Computed values

Formula	Space group	Case	Method	Remark	Electronic DOS in a window of about ±0.2 eV centered on the Fermi energy [states/eV per atom]
Au5Ag6Sn	Immm	(001) surface, 12.3 Å film	hybrid DFT (HSE06)	doubtful	0.212